HfO$_{2}$ (P2$_{1}$/c, monoclinic), diffusion of interstitial potassium, monoclinic, charge state +1 by DFT-HSE06 -> E$_{mig}$ along [0 1 0] 2.25 eV
AlInCu$_{2}$Te$_{4}$ (I-4, tetragonal), iron on the copper site, Wyckoff position 2c at (0, 0.5, 0.25) by r²SCAN+rVV10 with HSE06 band edges -> (0/+) CTL above the VBM 0.62 eV, (0/+) CTL below the CBM 0.93 eV